Computed values

compound, symmetry, system, method, remark, distance from neodymium to the furthest atom in its first coordination sphere [Å]
NdAlSi2, P-3m1, "under biaxial strain of +2.4% in the (0001) plane, other dimensions fixed", DFT-PBEsol, doubtful, 3.497